Formula & Symmetry & Case & Theory & Remark & Result \\
\hline
orthorhombic NiGe & Pnma & (010) surface, 6.9 Å film & GGA-PBEsol & - & density of states within about 0.2 eV of the Fermi level 0.469 states/eV per atom \\
hcp Cd & - & (10$\bar{1}$0) slab, 15.2 Å thick film & GGA-PBE & doubtful & density of states within about 0.2 eV of the Fermi level 0.341 states/eV per atom \\
B2 RuAl & Pm-3m & (110) surface, 8.4 Å film & GGA-PBE & - & density of states within about 0.2 eV of the Fermi level 0.853 states/eV per atom \\
tetragonal In$_3$P$_2$As & I4/mmm & (1 0 0) slab, 3.9 Å thick film & r²SCAN & doubtful & density of states within about 0.2 eV of the Fermi level 0.234 states/eV per atom \\
α-Bi2Pd & C2/m & - & r²SCAN & - & density of states within about 0.2 eV of the Fermi level 0.365 states/eV per atom \\
AgCoNiAl3 & P3m1 & (11-20) surface, 8.4 Å film & r²SCAN & - & density of states within about 0.2 eV of the Fermi level 0.575 states/eV per atom \\
cubic Au & Im$\bar{3}$m & (1 1 1) slab, 3.7 Å thick film & LDA & - & density of states within about 0.2 eV of the Fermi level 0.387 states/eV per atom \\
cubic Fe & Fm$\bar{3}$m & (1 1 1) slab, 15.7 Å thick film & r²SCAN & doubtful & density of states within about 0.2 eV of the Fermi level 1.794 states/eV per atom \\
PtIrGeSi & Pmn21 & (100) surface, 5.4 Å film & GGA-PBE & - & density of states within about 0.2 eV of the Fermi level 0.486 states/eV per atom \\
D022-Ga$_3$Ti & - & (1 0 0) slab, 7.6 Å thick film & PBE+rVV10L & - & density of states within about 0.2 eV of the Fermi level 0.775 states/eV per atom \\
hexagonal Ti & P6/mmm & - & r²SCAN & - & density of states within about 0.2 eV of the Fermi level 0.794 states/eV per atom; mean Fermi velocity 2.185 10⁵ m/s \\
monoclinic VMoWS$_6$ & Cm & atomically thin sheet, 2-layer slab & rev-vdW-DF2 & - & density of states within about 0.2 eV of the Fermi level 0.425 states/eV per atom \\
rhombohedral AlAg & R$\bar{3}$m & - & PW91 & - & density of states within about 0.2 eV of the Fermi level 0.347 states/eV per atom \\
monoclinic Fe$_2$SSe & P2$_1$/m & atomically thin sheet, 3-layer slab & LDA & doubtful & density of states within about 0.2 eV of the Fermi level 0.609 states/eV per atom \\
orthorhombic CrTiH & Amm2 & (0 1 0) slab, 8.0 Å thick film & PW91 & doubtful & density of states within about 0.2 eV of the Fermi level 0.933 states/eV per atom \\
trigonal TiNbN$_2$ & P$\bar{3}$m1 & (10$\bar{1}$0) slab, 7.6 Å thick film & r²SCAN & - & density of states within about 0.2 eV of the Fermi level 0.550 states/eV per atom \\
tetragonal TlNi$_2$S$_2$ & I4/mmm & (1 0 1) slab, 7.1 Å thick film & r²SCAN & - & density of states within about 0.2 eV of the Fermi level 0.828 states/eV per atom \\
tetragonal ZrNbCN & P4/mmm & - & GGA-PBE & - & density of states within about 0.2 eV of the Fermi level 0.360 states/eV per atom; mean Fermi velocity 7.846 10⁵ m/s \\
orthorhombic MoW & Cmmm & - & rev-vdW-DF2 & - & density of states within about 0.2 eV of the Fermi level 0.554 states/eV per atom; mean Fermi velocity 7.589 10⁵ m/s \\
HfTe3 & P21/m & sheet, 2 layers & PBE+D3(BJ) & - & density of states within about 0.2 eV of the Fermi level 0.326 states/eV per atom \\
tetragonal NiLiO$_2$ & I4$_1$/amd & - & GGA-PBE & - & density of states within about 0.2 eV of the Fermi level 0.317 states/eV per atom \\
trigonal NiMnSeTe & P3m1 & (11$\bar{2}$0) slab, 5.8 Å thick film & GGA-PBEsol & doubtful & density of states within about 0.2 eV of the Fermi level 0.591 states/eV per atom; spin polarisation near the Fermi level 24.07 % \\
Ag & - & film, in (0001) orientation,, thickness t ≈ 7 Å & WC & doubtful & density of states within about 0.2 eV of the Fermi level 0.308 states/eV per atom \\
delta-Ni$_2$Al$_3$ & P$\bar{3}$m1 & (0001) slab, 9.8 Å thick film & PW91 & - & density of states within about 0.2 eV of the Fermi level 0.246 states/eV per atom \\